Formula & Symmetry & System & expt. & Method & Remark & Result \\
\hline
BaHf₃S₈Sr & Cm, No. 8 & - & - & MACE-MPA-0 (machine-learned potential) & - & elastic Debye temperature 209.8 K \\
Ag₃InSc₂Se₆ & C2/m, No. 12 & - & - & rVV10 & doubtful: it includes the strain energy of another functional's geometry & energy of mixing from AgScSe2 and AgInSe2 in the R-3m structure 16.92 meV/atom \\
BaCuIr₂ & R3m, No. 160 & (0001) plane strained biaxially by -3.6% & - & r2SCAN & - & lattice constant a 4.203 Å; lattice constant c 16.87 Å; density 11.30 g/cm³; mean distance to the nearest neighbour 2.642 Å; shortest distance from Ir to its first shell of neighbours 2.430 Å; longest distance from Ir to its first shell of neighbours 2.549 Å \\
Cl₄La₄SSe₃ & Pm, No. 6 & (001) plane strained biaxially by +2.4%, remaining dimensions unchanged & - & HSE06 & - & computed band gap 2.32 eV \\
Cd2Zn5S4Se3 & R3m & - & - & HSE06 & - & computed smallest direct gap 1.704 eV \\
As₂CdMgP₂Sr₄ & Pm, No. 6 & - & - & HSE06 & - & lowest optical phonon at the zone centre (negative if imaginary) 51.38 cm⁻¹ \\
Pt₂Se₃Te & P3m1, No. 156 & -1% [11̄00] uniaxial strain & - & r2SCAN+D3(BJ) & - & lattice constant a 3.794 Å; lattice constant c 10.38 Å; density 9.629 g/cm³; mean distance to the nearest neighbour 2.550 Å; shortest distance from Se to its first shell of neighbours 2.525 Å; longest distance from Se to its first shell of neighbours 2.559 Å \\
Be₅MgS₂Te₄ & P3m1, No. 156 & -3% [0001] uniaxial strain & - & HSE06 & - & computed smallest direct gap 1.997 eV; energy relative to the unstrained cell 8.190 meV/atom; uniaxial stress, positive in tension -4.134 GPa \\
LiNiP & P4/nmm, No. 129 & cell parameters taken from RhNiP & - & PBEsol & - & density of states within about 0.2 eV of the Fermi level 0.659 states/eV per atom; Drude plasma energy (mean over directions) 5.328 eV; Drude plasma energy (in the basal plane) 5.512 eV; Drude plasma energy (along c) 4.938 eV; resistivity times mean free path, ρλ (mean over directions) 7.894 10⁻¹⁶ Ω m²; resistivity times mean free path, ρλ (in the basal plane) 7.029 10⁻¹⁶ Ω m² \\
YSc3Al2N6 & P2/m & - & - & PBEsol & - & bulk modulus 208 GPa \\
CsLiO & P4/nmm, No. 129 & - & - & PBEsol & - & static dielectric constant 13.5 \\
hafnium trisulfide & P2₁/m, No. 11 & - & highest zone-centre phonon = 524 cm⁻¹ (298 K, Ag mode, Raman) & LDA & without LO-TO splitting & highest zone-center phonon frequency 497 cm⁻¹ \\
HfSSe & P3m1, No. 156 & - & - & r2SCAN+D3(BJ) & - & volume 23.8 Å³ per atom \\
InLuS₂ & P6₃/mmc, No. 194 & - & - & PBEsol & - & volume 23.3 Å³ per atom \\
CsYCdBr6 & P312 & - & - & r2SCAN+SOC & - & volume 41.1 Å³ per atom \\
NiAu7 & Fm-3m & - & - & LDA & - & volume 15.9 Å³ per atom \\
Ca4PtPd & C2/m & - & - & PET-OMat-S (machine-learned potential) & - & volume 32.6 Å³ per atom \\
wurtz-stannite copper zinc silicon sulfide & - & +2.25% strain along [001], no Poisson relaxation & unstrained Cu2ZnSiS4 (wurtz-stannite, Pmn21): smallest direct gap = 3.48 eV (single crystal, E parallel to c, extrapolated to 0 K, piezoreflectance) & AM05 & - & computed smallest direct gap 1.527 eV \\
BaCdF₄ & Cmcm, No. 63 & - & - & MS-B86bl & doubtful: it includes the strain energy of another functional's geometry & formation energy -2.83 eV per atom \\
magnesium nitride & R3̄c, No. 167 & under 4 GPa & - & r2SCAN & without LO-TO splitting & highest zone-center phonon frequency 601 cm⁻¹ \\
CaCu₂Sr & Fm3̄m, No. 225 & - & - & HSE06 & without LO-TO splitting & highest zone-center phonon frequency 166 cm⁻¹ \\
CrCuTa₂ & Fm3̄m, No. 225 & - & - & LDA & - & volume 14.3 Å³ per atom \\
PbPd₇ & I4/mmm, No. 139 & - & - & MS-B86bl & - & density of states within about 0.2 eV of the Fermi level 1.210 states/eV per atom \\
AgAuPt₂ & P2/m, No. 10 & (001) plane strained biaxially by -1% & - & EAM (force field) & - & volume 15.5 Å³ per atom \\
Ba2Ga4SeS3Te4 & Pm & - & - & HSE06 & doubtful: it includes the strain energy of another functional's geometry & energy of mixing from BaGa2Se2Te2 and BaGa2S2Te2 in the Cccm structure 0.004 meV/atom \\
CCr₂P₂ & R3̄m, No. 166 & - & - & vdW-DF3-opt2 & - & density of states within about 0.2 eV of the Fermi level 0.851 states/eV per atom \\
ThCr2Si2-type As₂LaNi₂ & - & (001) plane strained biaxially by +1.5% & - & PBEsol & - & lowest optical phonon at the zone centre (negative if imaginary) -42.58 cm⁻¹ \\
LiNa₂Rh₃Sn₃Zr₃ & Imm2, No. 44 & - & - & SG4 & doubtful & mean electron effective mass 1.85 electron masses \\
magnesium orthosilicate & Fd3̄m, No. 227 & (110) plane strained biaxially by +1% & - & rigid-ion Morse (force field) & - & energy relative to the unstrained cell 2.078 meV/atom; mean in-plane stress, positive in tension 3.400 GPa \\
BaInPt₄ & F4̄3m, No. 216 & - & - & MS-PBEl & - & formation energy -0.50 eV per atom \\
As₂HgNa₂Rb₂ & R3̄m, No. 166 & - & - & LDA & doubtful & hole mass (harmonic mean over directions) 1.181 m_e \\
YCuW2O8 & P-1 & - & - & SOGGA & - & computed band gap 1.14 eV \\